Simulation summary

When K2TlPO4 (Imm2) is calculated with DD-r2SCANH, the computed energy band gap is 6.7 eV. We ran DFT (r2SCAN) on YSi2TaO8 (I-4m2) and found that its atomic volume is 11 Å³/atom. We ran M08-HX on YIn2ScO6 (P1) (using the La2YScO6 cell parameters) and found that its computed energy band gap is 5.9 eV. We ran DFT (PBEsol) on NaZrO3 (C2/m) and found that its highest zone-center phonon frequency of the computed cell is 955.6 cm⁻¹. We ran DFT (PBEsol) on Ti3Ta2NbC6 (P-3m1) and found that its near-Fermi-level density of states (DOS, window half-width ≈ 0.4 eV) is 0.297 states/eV per atom, its Voigt–Reuss–Hill shear modulus is 214.8 GPa, its Hill-averaged Young's modulus is 520.0 GPa, its C11 is 580.7 GPa, its C12 is 152.0 GPa and its C13 is 171.0 GPa. When NbSnSeTe3 (P3m1) is calculated with r2SCAN+rVV10, the formation enthalpy is -0.3 eV atom⁻¹. When LaLuV2O8 (I-4m2) (+0.5% equibiaxial strain in (001)) is calculated with DD-r2SCANH, the computed minimum direct band gap is 5.573 eV. We ran DFT (r2SCAN) on NaBaAgSnTe2S2 (C2) and found that its formation enthalpy is -1.0 eV atom⁻¹. We ran HSE06+D3(BJ) on AlSBr (C2/m) (using the AlSCl cell parameters) and found that its computed minimum direct band gap is 4.312 eV. We ran PET-OMAD-S+D3(BJ) (machine-learned potential) on BF2 (P2_1/c) (pressurized to 2 GPa) (remark: doubtful: it relaxed to a cell whose proportions differ from the given one's by over 8%; without LO-TO splitting) and found that its highest phonon wavenumber at q = 0 (without LO–TO splitting) is 1402 cm⁻¹. When YTi2Mn3 (P4/mmm) is calculated with DFT (r2SCAN) (remark: doubtful), the net spin moment is 1.2 μB/atom. We ran DFT (r2SCAN) on RbScTe2 (P6_3/mmc) (+1.6% equibiaxial strain in (0001)) and found that its low-frequency dielectric constant is 14. When SrMn2Bi2 (P-3m1) is calculated with DFT (r2SCAN) (remark: not the ground state), the lowest optical-branch frequency at the BZ center (negative for an imaginary mode) is 46.43 cm⁻¹. When Nb3Mo5 (C2) is calculated with hybrid DFT (HSE06), the computed energy band gap is 0.0 eV. When K2CdTe2 (Ibam) is calculated with DFT (PBEsol), the low-frequency dielectric constant is 10. When Ca2LaRuO6 (P-1) (using the Ba2LaRuO6 cell parameters) is calculated with DFT (r2SCAN) (remark: doubtful: the cells may differ in a second way, such as a distortion that only some of them made, so their differences needn't come from the stated change), the lowest optical-branch frequency at the BZ center (negative for an imaginary mode) is 103.8 cm⁻¹. We ran r2SCAN+SOC on RuB (ruthenium monoboride) (P6_3/mmc) and found that its near-Fermi-level density of states (DOS, window half-width ≈ 0.2 eV) is 0.741 states/eV per atom and its average Fermi velocity is 3.957 10⁵ m/s. We ran hybrid DFT (HSE06) on AlB2N3 (P-4m2) (+1.5% equibiaxial strain in (001)) and found that its atomic volume is 7 Å³/atom. When LiCu2SbS4 (I-4) is calculated with PET-OMat-S (machine-learned potential), the lowest optical-branch frequency at the BZ center (negative for an imaginary mode) is 72.72 cm⁻¹. When RbAg2YCl6 (R-3) is calculated with r2SCAN+SOC, the conduction-band effective mass is 0.52 mₑ. When AuCu (C2/m) is calculated with MS1, the near-Fermi-level density of states (DOS, window half-width ≈ 0.4 eV) is 0.291 states/eV per atom. We ran WC on CaHgBr2 (R-3m) and found that its formation enthalpy is -1.5 eV atom⁻¹. When Mo3Al5 (Cmmm) (using the Ta3Al5 cell parameters) is calculated with DFT-LDA, the near-Fermi-level density of states (DOS, window half-width ≈ 0.2 eV) is 0.832 states/eV per atom. In the lab, unstrained MnNi3 (Pm-3m) shows an ordered moment of 3.15 μB (for Mn, atomically ordered alloy, approximate value). We ran TPSS on L12 MnNi3 (Pm-3m) (uniaxial strain ε = -2% along [110]) and found that its near-Fermi-level density of states (DOS, window half-width ≈ 0.2 eV) is 0.849 states/eV per atom, its average Fermi velocity is 2.968 10⁵ m/s, its spin polarisation of the electronic states near the Fermi level is 4.25 % and its maximum site-projected spin moment is 3.307 μ_B.